B2 CoGa (space group Pm3̄m), +6.75% shear deformation between [001] and [110] | OFR2 | D(E) averaged from about 0.2 eV below to about 0.2 eV above EF 0.666 states/eV per atom | avg. Fermi velocity vF 2.597 10⁵ m/s | total energy per atom referenced to zero strain 20.73 meV per atom | τ 8.628 GPa
KMg₄Bi₃ (space group P4/mmm) | DFT (LDA) | volume 30.0 Å³ per atom
MnCu (space group P4/mmm), on the lattice of MnPd | hybrid DFT (HSE06) | total magnetic moment per atom 0.00 μB per atom
Ta₂Ge (space group I4/mmm) | DFT-PBEsol | frequency of the lowest Γ-point optical mode (negative values denote imaginary frequencies) 165.2 cm^-1
YFeAl₂ (space group Cmcm) | HSE12s (remark: doubtful: the cell isn't fully relaxed) | volume 19.5 Å³ per atom
CsAcF₄ (space group P4/mmm) | DFT (r2SCAN) (remark: without LO-TO splitting) | highest Γ-point phonon frequency 350 cm^-1
Ni2GaSi (space group P63/mmc) | DFT-PBEsol (remark: without LO-TO splitting) | highest Γ-point phonon frequency 368 cm^-1
Cd₃Hg₃Se₂Te₄ (space group Cm), uniaxial strain ∥ [010]: -1.2% | PET-MAD-S 1.6 (machine-learned potential) | volume 33.1 Å³ per atom